| Crystal | Case | Method | Si-C internuclear distance across the new bond in the optimized product structure [Å] | H-C internuclear distance across the new bond in the optimized product structure [Å] |
|---|---|---|---|---|
| 4H-polytype SiC, (0001) surface with bilayer steps, remaining dangling bonds terminated by H | reaction SiHCl3(g) → SiCl3* + H* (dissociative adsorption) at two neighbouring atoms of a step's edge (bare C and bare C), 2.62 nm² surface cell | r2SCAN+rVV10 | 1.91 | 1.10 |